| Crystal | Space group | Method | ΔE_f [eV per atom] |
|---|---|---|---|
| Sr3BiCuTi3O12 | #161 | DFT (r2SCAN) | -2.8 |
| Lu2MnMo2O12 | #60 | DFT (r2SCAN) | -2.5 |
| Cu3Cd2Zn2Al3Te8Se2 | #1 | DFT (r2SCAN) | -0.5 |
| CdSb32O47 | #1 | r2SCANh | -1.3 |
| ZrSn | #63 | DFT (r2SCAN) | -0.5 |
| NaSr3Mn4O12 | #164 | DFT (r2SCAN) | -2.4 |
| Cd7TlP16 | #1 | r2SCANh | -0.2 |
| Sc2GeO5 | #63 | DFT (r2SCAN) | -3.0 |
| BaLa2Fe2O7 | #136 | r2SCAN+U | -2.9 |
| Hf2O2N | Immm | r2SCAN+D4 | -3.0 |
| Ca6MnO8 | #225 | hybrid DFT (HSE06) | -2.8 |
| ordered In0.5Ga0.5Te | #160 | r2SCAN+rVV10 | -0.3 |
| Li3B3C20 | #223 | DFT (r2SCAN) | 0.2 |
| Ba2Cr2Ti4O13 | C2/m | hybrid DFT (HSE06) | -3.0 |
| Rb8K6Si4Te3F24 | #166 | DFT (r2SCAN) | -3.0 |
| Sc4TaN4 | #156 | DFT (r2SCAN) | -1.8 |
| TlPo2 | #58 | r2SCAN+rVV10 | 0.0 |
| Na3SnGe2P3 | Cm | DFT (r2SCAN) | -0.3 |
| Ni3GeN | #221 | DFT (r2SCAN) | 0.0 |
| Ca2PtSi3 | #191 | DFT (r2SCAN) | -0.8 |
| ScHfTi2N4 | #194 | DFT (r2SCAN) | -2.0 |
| BiMgTe | #166 | DFT (r2SCAN) | -0.6 |
| BiAl2SbO6 | #83 | DFT (r2SCAN) | -2.3 |
| LuGe7Te2 | #164 | DFT (r2SCAN) | -0.3 |